Computed values

According to r²SCAN, the (311) face of cubic Ti12Mn12N5 (space group F-43m, No. 216) has a surface energy of 2.2 J/m².
At the r²SCAN level, orthorhombic Ca3TiN3 (space group Cmcm, No. 63) shows a bulk modulus of 88 GPa.
According to r²SCAN+rVV10, the (103) face of tetragonal Na4CdO3 (space group I-4m2, No. 119) (remark: may be polar) has a surface energy of 0.6 J/m².
At the r²SCAN+rVV10 level, rhombohedral GeSbAsSe5 (space group R3m, No. 160) shows a net magnetic moment of 0.0 μB per atom.
According to r²SCAN, trigonal hafnia (HfO2) (space group P321, No. 150) has a formation energy of -3.7 eV per atom. In experiments on HfO2 (phase not stated), the formation enthalpy is -1120 kJ/mol (298 K).
According to HSE06, monoclinic Mg3IrO6 (space group P2_1/c, No. 14) has a calculated least direct gap of 1.53 eV.
According to r²SCAN, rhombohedral Fe3Rh3Pt2 (space group R-3m, No. 166) has a volume of 14 Å³ per atom.
At the r²SCAN level, tetragonal NiPd2Cu (space group P4/mmm, No. 123) shows a density of 10.61 g/cm³, an energy above competing phases of 31 meV/atom, a cohesive energy of 4.23 eV/atom and a states at Fermi level of 0.80 per eV per atom.
According to r²SCAN+U+rVV10, AuVCl6 (space group P-1) has a largest atomic moment of 1.75 μB, a magnetisation of 0.00 T and a lead of parallel spins over the best other order of -2 meV per magnetic atom.
At the HSE06 level, RbKBa5MgFe4W2O19 (space group P63mc) shows a calculated band gap of 3.1 eV.
According to r²SCAN+rVV10, PdCrSe3 (space group P21/m) has a volume of 20 Å³ per atom.
At the r²SCANh level, CuFeSc2O5 (space group P-6m2) shows a net magnetic moment of 0.0 μB per atom.
At the the learned potential PET-MAD, at its own relaxed structure and not DFT's level, orthorhombic Bi2RuO6 (space group Pca2_1, No. 29) shows a volume in a learned potential, at its own relaxed structure of 12.80 Å³ per atom, a formation energy in a learned potential, at its own relaxed structures of -1.141 eV per atom and an energy above rivals in a learned potential, at its own relaxed structures of 9 meV per atom.
According to r²SCAN, tetragonal HfMo2 (space group I4/mmm, No. 139) has a density of 11.87 g/cm³, a cohesive energy of 5.99 eV/atom and a states at Fermi level of 0.618 per eV per atom. When HfMo2 (phase not stated) is measured, the density is 11.5 g/cm³ (approximate).
According to r²SCAN, tetragonal FeRu4Al3 (space group P4/mmm, No. 123) has a density of 8.53 g/cm³, an energy above competing phases of 29 meV/atom, a cohesive energy of 5.62 eV/atom and a states at Fermi level of 0.72 per eV per atom.
According to r²SCAN, tetragonal Ba3BiSnO4 (space group P4/nmm, No. 129) (without spin polarization) has a calculated band gap of 0.0 eV.